* gaseous SnF3I, name: trifluoroiodotin: G0W0@ωB97X-D3(BJ)//ωB97X-D3(BJ) electron binding energy of occupied level 1, numbered downward from the highest with degenerate levels taken together 11.5 eV
* gaseous SnF(NH2), name: amidofluorotin: G0W0@ωB97X-D3(BJ)//ωB97X-D3(BJ) electron binding energy of occupied level 1, numbered downward from the highest with degenerate levels taken together 10.0 eV